formula & symmetry & case & functional & result & observed \\
\hline
trigonal copper gallium disulfide & P3m1, No. 156 & - & PET-OMAD-S (machine-learned potential) & lowest zone-centre optic mode frequency (negative when imaginary) 57.46 cm⁻¹ & - \\
K4CdAs2 & R-3m & - & r2SCAN & lowest zone-centre optic mode frequency (negative when imaginary) 36.55 cm⁻¹ & - \\
trigonal Ga2NP & P3m1, No. 156 & - & vdW-DF & lowest zone-centre optic mode frequency (negative when imaginary) 97.01 cm⁻¹ & - \\
tetragonal ordered Si0.5Sn0.5 & I-4m2, No. 119 & - & GFN1-xTB (tight binding) & lowest zone-centre optic mode frequency (negative when imaginary) 25.12 cm⁻¹ & - \\
rock-salt ScN & Fm-3m & -3% biaxial strain in the (001) plane & r2SCAN & lowest zone-centre optic mode frequency (negative when imaginary) 218.3 cm⁻¹ & - \\
tetragonal calcium titanium oxide & P4mm, No. 99 & - & PBEsol & lowest zone-centre optic mode frequency (negative when imaginary) 134.8 cm⁻¹; mean high-frequency relative permittivity 5.541; mean long-wavelength refractive index 2.354; optical anisotropy Δn (ne − no) -0.129 & CaTiO3 (Pnma): electronic permittivity 6 (square of refractive index), refractive index 2.35 (at 589 nm); CaTiO3 (perovskite, Pnma): size of the birefringence 0.017 (at 589 nm) \\
stishovite (silicon dioxide) & - & +3.6% shear deformation between [001] and [100] & PBE & lowest zone-centre optic mode frequency (negative when imaginary) 222.0 cm⁻¹; mean high-frequency relative permittivity 3.472 & unstrained SiO2 (amorphous): electronic permittivity 2.15 (high-frequency dielectric constant) \\
Zr4Sb5P3 & Pm & - & PET-OMat-S (machine-learned potential) & lowest zone-centre optic mode frequency (negative when imaginary) 66.78 cm⁻¹ & - \\